We ran HSE06 on Rb2Li2Mg3H3F7 (I4mm) and found that its calculated direct band gap is 7.48 eV and its calculated E_gap with SO coupling is 7.46 eV. We ran r2SCAN on Cu2BeSiSe4 (I-42m) and found that its r2SCAN-BTE κl ∥ a at 300 K is 8.59 W m-1 K-1, its lattice contribution to the thermal conductivity along b at 300 K (Boltzmann transport, r2SCAN meta-GGA) is 8.59 W m-1 K-1, its c-axis κ_lat at 300 K from first-principles Boltzmann transport (r²SCAN) is 6.84 W m-1 K-1, its κ-weighted median phonon MFP (r2SCAN, BTE, 300 K) is 106.1 nm, its κL (avg., isotopically pure, 300 K, r2SCAN-BTE) is 8.14 W m-1 K-1 and its four-phonon contribution to the total scattering rate of heat-carrying phonons at 300 K (BTE, r2SCAN) is 13.2 %. When AgCu4CdSn2Te4Se4 (P-42m) is calculated with PBEsol, the crystal density is 6.10 g cm⁻³, the energy above the convex hull of competing phases is 48 meV/atom and the total DOS at the Fermi energy is 0.31 per eV per atom. We ran r2SCAN on TlSbO2 (C2/c) and found that its calculated direct band gap is 2.57 eV.